DFT results

| formula | system | method | remark | log10(r_net / s⁻¹) per site at 150 °C, competing reactions neglected | log10(r_net / s⁻¹) per site at 250 °C, competing reactions neglected | log10(r_net / s⁻¹) per site at 350 °C, competing reactions neglected |
|---|---|---|---|---|---|---|
| bare amorphous HfO2 surface | reaction Ru(tmm)(CO)3 → Ru(tmm)(CO)2* + CO (Ru(tmm)(CO)3 = tricarbonyl(trimethylenemethane)ruthenium) at a full inhibitor layer of aniline (bound by aniline → C6H6N* + H*; 1.7 per nm²), in-plane cell area 1.19 nm², pressure of the gas 10 Pa | transition-state theory on optB88-vdW//r²SCAN+rVV10 | not checked against measurements; an unconfirmed saddle; one patch of a glass that a learned potential made; with estimated vibrations | -13.0 | -10.7 | -9.1 |